DFT results

BFe3 in Pnma, No. 62, (010) biaxial strain, ε = +1% by PET-OMat-S (machine-learned potential) => total energy per atom referenced to zero strain 1.868 meV/atom, average in-plane normal stress (+ tensile, − compressive) 3.049 GPa
Cd3Zn3Se5Te in P3m1, +1.6% biaxial strain in the (0001) plane, other dimensions held by Stillinger-Weber (force field) => total energy per atom referenced to zero strain 5.979 meV/atom, average in-plane normal stress (+ tensile, − compressive) 2.232 GPa
In4Te4Zr in P-1, No. 2, uniaxially strained by +2% along [001], zero transverse strain by N12 => total energy per atom referenced to zero strain 1.488 meV/atom, applied uniaxial stress (σ > 0 for tension) 0.859 GPa
AsGaIn4Sb4 in Imm2, No. 44, (001) biaxial strain, ε = +0.8% by r2SCAN (remark: doubtful) => total energy per atom referenced to zero strain 0.824 meV/atom
Cd4OS3 in Pmn21, No. 31, uniaxially strained by +3% along [100], zero transverse strain by SevenNet-l3i5 (machine-learned potential) => total energy per atom referenced to zero strain 5.463 meV/atom, applied uniaxial stress (σ > 0 for tension) 2.447 GPa
AgCu3 in C2/m, No. 12, (001) in-plane biaxial strain of +2.4%, no out-of-plane cell relaxation by PET-MAD-S 1.6 (machine-learned potential) => total energy per atom referenced to zero strain 12.21 meV/atom, average in-plane normal stress (+ tensile, − compressive) 5.894 GPa
InMnRh2 in P4/mmm, No. 123, (001) in-plane biaxial strain of +2%, no out-of-plane cell relaxation by SevenNet-0 (machine-learned potential) => total energy per atom referenced to zero strain 13.90 meV/atom, average in-plane normal stress (+ tensile, − compressive) 6.927 GPa
In5AlP6 in Pm, +2.25% biaxial strain in the (010) plane, other dimensions held by MACE-MPA-0 (machine-learned potential) => total energy per atom referenced to zero strain 13.14 meV/atom, average in-plane normal stress (+ tensile, − compressive) 3.489 GPa
MgTi3Ru4 in R-3m, -1% biaxial strain in the (0001) plane by PET-OMat-S (machine-learned potential) => total energy per atom referenced to zero strain 2.501 meV/atom, average in-plane normal stress (+ tensile, − compressive) -2.782 GPa
KTaO3 in Pm-3m, -2% biaxial strain in the (110) plane by PBEsol => total energy per atom referenced to zero strain 13.86 meV/atom, average in-plane normal stress (+ tensile, − compressive) -8.814 GPa
half-Heusler TiPtGe in F-43m, +1.5% uniaxial strain along [110], other dimensions held by PET-MAD-S 1.6 (machine-learned potential) => total energy per atom referenced to zero strain 2.967 meV/atom, applied uniaxial stress (σ > 0 for tension) 3.638 GPa
Al2BaO4 in P6322, No. 182, under uniaxial strain of -1.2% in the [0001] direction by PBEsol => total energy per atom referenced to zero strain 1.393 meV/atom, applied uniaxial stress (σ > 0 for tension) -2.342 GPa
CrFe3Li4O8 in P2/m, No. 10, (001) biaxial strain, ε = -2.4% by rigid-ion Morse (force field) => total energy per atom referenced to zero strain 13.27 meV/atom, average in-plane normal stress (+ tensile, − compressive) -10.66 GPa
Ag8Cu in C2/m, No. 12, (100) in-plane biaxial strain of +4.5%, no out-of-plane cell relaxation by EAM (force field) => total energy per atom referenced to zero strain 43.83 meV/atom, average in-plane normal stress (+ tensile, − compressive) 8.308 GPa
AsB4P3 in P3m1, No. 156, shear strain of +2.4% between the [11-20] and [1-100] directions by PET-OMat-S (machine-learned potential) => total energy per atom referenced to zero strain 3.215 meV/atom, τ_shear 3.508 GPa
O5SnW in C2, No. 5, under uniaxial strain of +3% in the [010] direction by MACE-MPA-0 (machine-learned potential) => total energy per atom referenced to zero strain 4.535 meV/atom, applied uniaxial stress (σ > 0 for tension) 3.886 GPa
Al2O7Ti2 in C2/c, No. 15, under uniaxial strain of +2.25% in the [001] direction by r2SCAN => total energy per atom referenced to zero strain 1.187 meV/atom, applied uniaxial stress (σ > 0 for tension) 1.091 GPa
O19Ta7Y in P-6c2, No. 188, (0001) biaxial strain, ε = +0.5% by PBEsol => total energy per atom referenced to zero strain 0.849 meV/atom, average in-plane normal stress (+ tensile, − compressive) 2.193 GPa
AgCuGaInSe4 in I-4, No. 82, (100) biaxial strain, ε = +1% by PET-OMat-S (machine-learned potential) => total energy per atom referenced to zero strain 0.834 meV/atom, average in-plane normal stress (+ tensile, − compressive) 0.512 GPa
In4Te3 in Pnnm, -4.5% biaxial strain in the (100) plane, other dimensions held by PBEsol => total energy per atom referenced to zero strain 38.42 meV/atom, average in-plane normal stress (+ tensile, − compressive) -4.919 GPa
GeHf3Si2Zr3 in P-62m, No. 189, (11-20) biaxial strain, ε = +1.5% by PET-OMat-S (machine-learned potential) => total energy per atom referenced to zero strain 5.082 meV/atom, average in-plane normal stress (+ tensile, − compressive) 2.710 GPa
Sb2Se2Te in R3m, No. 160, shear strain of +2.25% between the [11-20] and [1-100] directions by rev-vdW-DF2 => total energy per atom referenced to zero strain 1.407 meV/atom, τ_shear 0.694 GPa
SbSe2 in C2/m, No. 12, (001) biaxial strain, ε = +3% by PET-OMat-S+D3(BJ) (machine-learned potential) => total energy per atom referenced to zero strain 7.572 meV/atom, average in-plane normal stress (+ tensile, − compressive) 1.384 GPa
S2Se2SnZr in P-4, No. 81, (110) biaxial strain, ε = +2.4% by vdW-DF-C09 => total energy per atom referenced to zero strain 4.359 meV/atom, average in-plane normal stress (+ tensile, − compressive) 1.060 GPa
Ge4Hf3Pd4Zr in Pm, No. 6, (001) biaxial strain, ε = -1% by PBEsol => total energy per atom referenced to zero strain 3.142 meV/atom, average in-plane normal stress (+ tensile, − compressive) -3.082 GPa
Ba2Ni3Pt in R-3m, No. 166, uniaxially strained by +2% along [0001], zero transverse strain by PET-OMat-S (machine-learned potential) => total energy per atom referenced to zero strain 2.899 meV/atom, applied uniaxial stress (σ > 0 for tension) 2.319 GPa
Al2Ga2N3P in Cm, No. 8, under uniaxial strain of -1% in the [001] direction by PET-OMat-S (machine-learned potential) => total energy per atom referenced to zero strain 0.786 meV/atom, applied uniaxial stress (σ > 0 for tension) -1.870 GPa
Mo3S2Se4 in Cm, No. 8, (001) biaxial strain, ε = +0.75% by r2SCAN+D3(BJ) => total energy per atom referenced to zero strain 0.703 meV/atom, average in-plane normal stress (+ tensile, − compressive) 0.932 GPa
γ-N4Si3, (111) in-plane biaxial strain of +3%, no out-of-plane cell relaxation by GFN1-xTB (tight binding) => total energy per atom referenced to zero strain 29.46 meV/atom, average in-plane normal stress (+ tensile, − compressive) 16.30 GPa
Co4Mn2Pt3 in C2/m, No. 12, (001) biaxial strain, ε = -3.6% by r2SCAN (remark: doubtful) => total energy per atom referenced to zero strain 7.884 meV/atom, average in-plane normal stress (+ tensile, − compressive) -3.066 GPa
SeSn6Te in Pmm2, No. 25, (010) in-plane biaxial strain of +1.6%, no out-of-plane cell relaxation by PET-OMAD-S (machine-learned potential) => total energy per atom referenced to zero strain 5.770 meV/atom, average in-plane normal stress (+ tensile, − compressive) 1.909 GPa
C6H8Al2O4 in P-1, No. 2, uniaxially strained by +2% along [001], zero transverse strain by PET-OMat-S+D3(BJ) (machine-learned potential) => total energy per atom referenced to zero strain 0.599 meV/atom, applied uniaxial stress (σ > 0 for tension) 0.964 GPa